{"formula": "BiSSbSe2", "sg": "Cm", "xc": "r²SCAN+D3(BJ)", "formation energy per atom [eV/atom]": -0.37}
{"formula": "Hf2PdSe3Te3", "sg": "R3", "xc": "r²SCAN+rVV10", "formation energy per atom [eV/atom]": -0.91}
{"formula": "LiZrRhSn", "sg": "F-43m", "case": "-2.25% biaxial strain in the (001) plane, other dimensions held", "xc": "SevenNet-l3i5 (machine-learned potential)", "energy difference ΔE with respect to the unstrained lattice [meV/atom]": 15.70, "average in-plane stress (tensile positive) [GPa]": -7.065}
{"formula": "GaNO2Zn2", "sg": "Cmc21", "xc": "PET-OMat-S (machine-learned potential)", "cell volume per atom [Å^3/atom]": 12.2}
{"formula": "Ag4Se4Ti", "sg": "I-42m", "xc": "HSE06", "calculated bandgap energy [eV]": 2.08}
{"formula": "W4SiGe7", "sg": "Imm2", "xc": "r²SCAN+SOC", "calculated bandgap energy [eV]": 0.00}
{"formula": "Ti4CN", "sg": "Cmmm", "xc": "OFR2", "cell volume per atom [Å^3/atom]": 12.6}
{"formula": "Cu2ZrP2", "sg": "P-3m1", "case": "+1.5% uniaxial strain along [0001]", "xc": "LDA", "cell volume per atom [Å^3/atom]": 14.8}
{"formula": "InAl4P5", "sg": "R3m", "xc": "SOGGA", "CBM effective mass [m_0]": 0.33}
{"formula": "Cu3Ga", "sg": "Pm-3m", "xc": "HSEsol", "electronic DOS in a window of about ±0.2 eV centered on the Fermi energy [states/eV per atom]": 0.228, "mean magnitude of the group velocity on the Fermi surface [10⁵ m/s]": 13.52}
{"formula": "Co3Ga", "sg": "I4/mmm", "xc": "PBEsol", "lattice parameter along the a axis [angstrom]": 3.966, "lattice constant c [angstrom]": 5.615, "D_calc [g/cc]": 9.268, "mean distance to the closest neighbouring atom [angstrom]": 2.430, "average distance d_avg from Ga to the 8 nearest atoms [angstrom]": 2.430}
{"formula": "CdI2-type HfS2", "xc": "PET-MAD-S 1.6+D3(BJ) (machine-learned potential)", "orientation-averaged phonon thermal conductivity at 300 K [W/(m K)]": 11.63, "κ_lat ⊥ c at 300 K [W/(m K)]": 16.44, "c-axis phonon thermal conductivity κ_ph at T = 300 K [W/(m K)]": 1.998, "Tr(κ_L)/3 at 300 K with zero isotopic mass variance [W/(m K)]": 11.73}
{"formula": "AlKSe2", "sg": "C2", "xc": "vdW-DF3-opt2", "cell volume per atom [Å^3/atom]": 32.9}
{"formula": "AuCaRbS2", "sg": "Cmme", "xc": "r2SCAN", "CBM effective mass [m_0]": 0.63}
{"formula": "F5GeIn", "sg": "C2/c", "xc": "r2SCAN", "remark": "doubtful", "directionally averaged hole effective mass (harmonic mean) [m_0]": 2.900}
{"formula": "BaNbO6ScSr", "sg": "Cm", "xc": "r2SCAN", "lattice parameter along the a axis [angstrom]": 9.981, "unit cell dimension b [angstrom]": 5.771, "lattice constant c [angstrom]": 5.781, "D_calc [g/cc]": 5.611, "mean distance to the closest neighbouring atom [angstrom]": 2.141, "β (conventional cell) [degrees]": 125.3}